First-principles data

HSE06 gives WO$_{2}$Br$_{2}$ (Cc) a calculated E$_{g}$ (direct) of 2.01 eV, a calculated energy gap including spin-orbit interaction of 1.82 eV and a calculated smallest direct gap including spin–orbit coupling (SOC) of 1.82 eV.